With HSE06+rVV10 on r²SCAN+rVV10 geometries, we obtain for an Pb adatom on substrate-free graphene with a 5/7-ring tilt grain boundary of misorientation 21.8° (remark: the same calculation in r2SCAN+rVV10 missed its lab check) an adsorption energy at the most stable site, relative to the isolated atom (positive = bound) of 0.87 eV, a penetration transition-state energy vs. free atom of 9.32 eV, an energy at the most stable site relative to an adatom on the pristine sheet of -0.41 eV and a saddle-point energy for permeation through the sheet, relative to an adatom on the pristine sheet of 9.78 eV.

With r²SCAN+rVV10, we obtain for 1H-WS₂ monolayer, free-standing, with one top-side S point vacancy and one Nb atom (remark: this method missed its lab check) an adsorption energy at the most stable site, relative to the isolated atom (positive = bound) of 5.26 eV, a penetration transition-state energy vs. free atom of -0.53 eV, an energy relative to bulk Nb at its deepest site of 1.50 eV, an E_TS for penetration vs. bulk Nb of 6.24 eV, an energy at the most stable site relative to an adatom on the pristine sheet of -3.19 eV and a saddle-point energy for permeation through the sheet, relative to an adatom on the pristine sheet of 1.54 eV.

Calculations on one Re atom on free-standing graphene with a trivacancy with HSE06+rVV10 on r²SCAN+rVV10 geometries (remark: the same calculation in r2SCAN+rVV10 missed its lab check; a second code binds it more weakly) yield an adsorption energy at the most stable site, relative to the isolated atom (positive = bound) of 9.32 eV and a penetration transition-state energy vs. free atom of -9.19 eV.

Calculations on one Ru atom on free-standing graphene with a trivacancy with r²SCAN+rVV10 (remark: this method missed its lab check) yield an adsorption energy at the most stable site, relative to the isolated atom (positive = bound) of 8.13 eV, a penetration transition-state energy vs. free atom of -7.89 eV, an energy relative to bulk Ru at its deepest site of -1.46 eV, an E_TS for penetration vs. bulk Ru of -1.22 eV, an energy at the most stable site relative to an adatom on the pristine sheet of -6.70 eV and a saddle-point energy for permeation through the sheet, relative to an adatom on the pristine sheet of -6.45 eV.

With RPBE on rescaled r²SCAN geometries, we obtain for the substitutional In-Pt pair (both on Cu sites) in Cu (Fm-3m, #225) (108-site supercell, 3.56 Å apart, on lattice sites 3.57 Å apart, sharing 4 host neighbours) (remark: the same calculation in r2SCAN missed its lab check on indium's pairs in Cu and Ag) a binding energy of the complex (positive if association is favoured) of 0.034 eV.

With RPBE on rescaled r²SCAN geometries, we obtain for the Ti_Ir–O_Ir pair (with O off-center) in Ir (Fm-3m, #225) (108-site supercell, 2.81 Å apart, on lattice sites 2.72 Å apart, sharing 1 host neighbour, O beside 3 Ir) (remark: the same calculation in r2SCAN missed its lab check on indium's pairs in Cu and Ag; may include binding to the vacancy beside O; the interaction reaches far, so further shells and periodic images may matter) a binding energy of the complex (positive if association is favoured) of -0.050 eV.

Calculations on a single Mo atom on free-standing graphene with a mono-H-terminated divacancy (4 rim atoms, one H each) with r²SCAN+rVV10 (remark: this method missed its lab check; a lower state that displaces an atom of the sheet isn't counted) yield an adsorption energy at the most stable site, relative to the isolated atom (positive = bound) of 1.69 eV, an energy relative to bulk Mo at its deepest site of 4.30 eV and an energy at the most stable site relative to an adatom on the pristine sheet of -1.39 eV.

Calculations on single Re atom on freestanding monolayer h-BN with one B vacancy with rev-vdW-DF2 on r²SCAN+rVV10 geometries (remark: the same calculation in r2SCAN+rVV10 missed its lab check; a second code binds it more weakly) yield an adsorption energy at the most stable site, relative to the isolated atom (positive = bound) of 9.20 eV and a penetration transition-state energy vs. free atom of -8.09 eV.

Calculations on a pair of substitutional manganese atoms on the Co sublattice of Co (Fm-3m, #225) (108-site supercell, 3.52 Å apart, on lattice sites 3.51 Å apart, sharing 4 host neighbours, parallel moments) with r2SCAN (remark: this method missed its lab check on indium's pairs in Cu and Ag; r2SCAN overstates cobalt's moment) yield a binding energy of the complex (positive if association is favoured) of -0.053 eV.

With RPBE on rescaled r²SCAN geometries, we obtain for the B-O interstitial pair in Al (Fm-3m, #225) (108-site supercell) (remark: not checked against measurements; takes r2SCAN's k-mesh correction, which is too large for this functional) a binding energy of the lowest-energy configuration found (positive = attractive) of 0.148 eV.

With RPBE on r²SCAN+rVV10 geometries, we obtain for a single Zr atom on free-standing graphene with a mono-H-terminated divacancy (4 rim atoms, one H each) (remark: the same calculation in r2SCAN+rVV10 missed its lab check; a lower state that displaces an atom of the sheet isn't counted) an adsorption energy at the most stable site, relative to the isolated atom (positive = bound) of 3.06 eV and an energy at the most stable site relative to an adatom on the pristine sheet of -1.68 eV.

With RPBE on r²SCAN+rVV10 geometries, we obtain for a lone nickel (Ni) atom on free-standing monolayer h-BN with an isolated B vacancy, lattice stretched 4% in both in-plane directions (remark: the same calculation in r2SCAN+rVV10 missed its lab check) an adsorption energy at the most stable site, relative to the isolated atom (positive = bound) of 7.32 eV, a penetration transition-state energy vs. free atom of -6.82 eV, an energy at the most stable site relative to an adatom on the pristine sheet of -6.60 eV and a saddle-point energy for permeation through the sheet, relative to an adatom on the pristine sheet of -6.10 eV.

Calculations on one Ti atom on suspended single-layer 1H-MoS₂ with two adjacent S2 double vacancies, each an empty column with RPBE on r²SCAN+rVV10 geometries (remark: the same calculation in r2SCAN+rVV10 missed its lab check) yield an adsorption energy at the most stable site, relative to the isolated atom (positive = bound) of 5.04 eV, a penetration transition-state energy vs. free atom of -3.15 eV, an energy at the most stable site relative to an adatom on the pristine sheet of -2.96 eV and a saddle-point energy for permeation through the sheet, relative to an adatom on the pristine sheet of -1.07 eV.

With r²SCAN+rVV10, we obtain for a single Zn atom on free-standing graphene with a mono-H-terminated divacancy (4 rim atoms, one H each) (remark: this method missed its lab check) an adsorption energy at the most stable site, relative to the isolated atom (positive = bound) of 0.18 eV, a penetration transition-state energy vs. free atom of 2.36 eV, an energy relative to bulk Zn at its deepest site of 1.51 eV, an E_TS for penetration vs. bulk Zn of 4.04 eV, an energy at the most stable site relative to an adatom on the pristine sheet of -0.03 eV and a saddle-point energy for permeation through the sheet, relative to an adatom on the pristine sheet of 2.50 eV.

Calculations on one Rh atom on free-standing nanoporous graphene with a pore made by removing one carbon hexagon, its 6 rim atoms replaced by N with HSE06+rVV10 on r²SCAN+rVV10 geometries (remark: the same calculation in r2SCAN+rVV10 missed its lab check) yield an adsorption energy at the most stable site, relative to the isolated atom (positive = bound) of 4.08 eV and an energy at the most stable site relative to an adatom on the pristine sheet of -2.81 eV.

With rev-vdW-DF2 on r²SCAN+rVV10 geometries, we obtain for one W atom on free-standing graphene with a divacancy whose 4 rim atoms are replaced by O (remark: the same calculation in r2SCAN+rVV10 missed its lab check; a lower state that displaces an atom of the sheet isn't counted) an adsorption energy at the most stable site, relative to the isolated atom (positive = bound) of 4.08 eV and an energy at the most stable site relative to an adatom on the pristine sheet of -3.41 eV.

Calculations on 1H-TaS₂ monolayer, free-standing, with one top-side S point vacancy and one Sc atom with RPBE on rev-vdW-DF2 geometries (remark: the same calculation in r2SCAN+rVV10 missed its lab check; a site away from the opening is lower) yield an adsorption energy at the most stable site, relative to the isolated atom (positive = bound) of 4.97 eV and an energy at the most stable site relative to an adatom on the pristine sheet of 0.69 eV.

With HSE06+rVV10 on r²SCAN+rVV10 geometries, we obtain for one Pd atom on free-standing monolayer 1T-SnS2 with two S vacancies, one in each face and as close as they can be (remark: the same calculation in r2SCAN+rVV10 missed its lab check) an adsorption energy at the most stable site, relative to the isolated atom (positive = bound) of 4.37 eV, a penetration transition-state energy vs. free atom of -2.75 eV, an energy at the most stable site relative to an adatom on the pristine sheet of -1.32 eV and a saddle-point energy for permeation through the sheet, relative to an adatom on the pristine sheet of 0.29 eV.

With HSE06+rVV10 on r²SCAN+rVV10 geometries, we obtain for one Ir atom on unsupported monolayer h-BN with a four-atom pore (one N and its three neighbours missing) (remark: the same calculation in r2SCAN+rVV10 missed its lab check) an adsorption energy at the most stable site, relative to the isolated atom (positive = bound) of 8.38 eV and an energy at the most stable site relative to an adatom on the pristine sheet of -7.48 eV.

With rev-vdW-DF2 on r²SCAN+rVV10 geometries, we obtain for one In atom on free-standing graphene with a divacancy whose 4 rim atoms are replaced by N and O in turn (remark: the same calculation in r2SCAN+rVV10 missed its lab check) an adsorption energy at the most stable site, relative to the isolated atom (positive = bound) of 2.42 eV, a penetration transition-state energy vs. free atom of -0.13 eV, an energy at the most stable site relative to an adatom on the pristine sheet of -1.48 eV and a saddle-point energy for permeation through the sheet, relative to an adatom on the pristine sheet of 0.81 eV.

Calculations on single Ru atom on suspended pristine single-layer 1H-WSe₂, 4% biaxial tension applied with rev-vdW-DF2 on r²SCAN+rVV10 geometries (remark: the same calculation in r2SCAN+rVV10 missed its lab check) yield an adsorption energy at the most stable site, relative to the isolated atom (positive = bound) of 3.65 eV and a penetration transition-state energy vs. free atom of -2.48 eV.

With RPBE on r²SCAN+rVV10 geometries, we obtain for one Na atom on free-standing pristine monolayer 1T-SnS2 (remark: the same calculation in r2SCAN+rVV10 missed its lab check) an adsorption energy at the most stable site, relative to the isolated atom (positive = bound) of 1.98 eV and a penetration transition-state energy vs. free atom of 1.30 eV.

Calculations on a single Rh adatom on free-standing monolayer h-BN containing a B monovacancy with its 3 edge atoms substituted by O with HSE06+rVV10 on r²SCAN+rVV10 geometries (remark: the same calculation in r2SCAN+rVV10 missed its lab check) yield an adsorption energy at the most stable site, relative to the isolated atom (positive = bound) of 0.98 eV, a penetration transition-state energy vs. free atom of 0.97 eV, an energy at the most stable site relative to an adatom on the pristine sheet of -0.03 eV and a saddle-point energy for permeation through the sheet, relative to an adatom on the pristine sheet of 1.93 eV.

Calculations on single Cr atom on freestanding 1H-TaS₂ monolayer with an S divacancy formed by removing the top and bottom S atoms of one column with RPBE on rev-vdW-DF2 geometries (remark: the same calculation in r2SCAN+rVV10 missed its lab check) yield an adsorption energy at the most stable site, relative to the isolated atom (positive = bound) of 2.66 eV, a penetration transition-state energy vs. free atom of -0.38 eV, an energy at the most stable site relative to an adatom on the pristine sheet of 0.23 eV and a saddle-point energy for permeation through the sheet, relative to an adatom on the pristine sheet of 2.51 eV.